First-principles data

Formula & Case & Functional & Remark & Shortest bond from adsorbate Al to surface Ti [Å] & Shortest bond from adsorbate C to surface Ti [Å] & Shortest bond from adsorbate H to surface Ti [Å] & Al-C bond length within the adsorbate [Å] & Longest C-H bond length within the adsorbate [Å] & Al-H bond length within the adsorbate [Å] \\
\hline
adsorbed AlH(CH3) on Al-terminated Al3Ti(110) carrying 17.9 pre-adsorbed Ti per nm² & 1.4 nm² cell & rev-vdW-DF2 & the program warned about an electronic state & 2.63 & 2.48 & 1.96 & 2.16 & 1.12 & 1.99 \\